We ran HSE06+D3 on orthorhombic C₂Cl₃N (Cmc2₁) (pressurized to 3 GPa) and found that its calculated electronic band gap is 5.74 eV. When MnFe8Pd3 (Pmmm) is calculated with PBEsol, the mean atomic volume is 12.5 Å^3/atom. When orthorhombic intermetallic Mn₅Co₆Ga (Cmmm) is calculated with PBEsol, the a is 3.969 Å, the cell parameter along the b axis is 11.92 Å, the cell parameter along the c axis is 5.636 Å, the density is 8.691 g/cm³ and the average nearest-neighbor distance is 2.414 Å. We ran r2SCAN on orthorhombic intermetallic NiAg (Pmma) and found that its density is 9.933 g/cm³, its average nearest-neighbor distance is 2.612 Å, its a is 4.384 Å, its cell parameter along the b axis is 2.710 Å, its cell parameter along the c axis is 4.688 Å and its average distance from the Ni site to its 12 nearest neighbors is 2.691 Å.